DFT results

At the rev-vdW-DF2 level, CH3OH adsorbed on CO-precovered Ru(0001) with 5.9 CO per nm² (lateral cell area: 1.02 nm²) shows a net Bader charge on the adsorbate of 0.09 e, a work function change on adsorption of -0.45 eV and a highest harmonic wavenumber of the adsorbate of 3333 cm-1. At the rev-vdW-DF2 level, CF3 adsorbed on the Rh (100) facet shows a net Bader charge on the adsorbate of -0.35 e, a work function change on adsorption (one adsorbate per 1.16 nm²) of 0.33 eV and a highest harmonic wavenumber of the adsorbate of 980 cm-1. According to rev-vdW-DF2, CH adsorbed on CH3C-precovered Ir(111) with 5.8 CH3C per nm² (lateral cell area: 1.03 nm²) has a net Bader charge on the adsorbate of -0.34 e, a work function change on adsorption of -0.11 eV and a highest harmonic wavenumber of the adsorbate of 2992 cm-1. According to rev-vdW-DF2, H2 adsorbed on the I-precovered (7.5 nm⁻²), Al/Ni-terminated NiAl(110) surface (lateral cell area: 0.94 nm²) has a net Bader charge on the adsorbate of -0.01 e, a work function change on adsorption of 0.00 eV and a highest harmonic wavenumber of the adsorbate of 4274 cm-1. At the rev-vdW-DF2 level, Hf(cyclo[CCHCHCHCH])(CH3)2Cp adsorbed on Si-terminated HfSi(210) (axes b < c < a) (remark: an adsorbate's ring lies on the surface, and has nearly left its metal) shows a net Bader charge on the adsorbate of -1.16 e, a work function change on adsorption (one adsorbate per 2.14 nm²) of -0.44 eV and a highest harmonic wavenumber of the adsorbate of 3165 cm-1. At the rev-vdW-DF2 level, atomic H adsorbed on Al-terminated Al3Ta(110) precovered with 21.5 H per nm² (1.4 nm² cell) (remark: the layer rearranges into a higher form than its reference, and a lower one may exist; the layer is metastable) shows a net Bader charge on the adsorbate of -0.82 e, a work function change on adsorption of 0.04 eV and a highest harmonic wavenumber of the adsorbate of 1175 cm-1. At the rev-vdW-DF2 level, Al(CH3)3 adsorbed on Al-terminated γ-TiAl(110) precovered with 4.4 N(CH3)2 per nm² (lateral cell area: 1.37 nm²) (remark: an adsorbed state may be short-lived; it may split as it lands) shows a net Bader charge on the adsorbate of -0.01 e, a work function change on adsorption of 0.24 eV and a highest harmonic wavenumber of the adsorbate of 3003 cm-1. According to rev-vdW-DF2, cyclo[CCCCHCHCH] adsorbed on Si-terminated tetragonal WSi2(112) precovered with 14.5 Si per nm² (1.24 nm² cell) (remark: the surface itself rearranges; the layer rearranges into a lower form than its reference; the search may have missed a lower arrangement of the layer) has a net Bader charge on the adsorbate of -2.00 e, a work function change on adsorption of -0.46 eV and a highest harmonic wavenumber of the adsorbate of 3089 cm-1.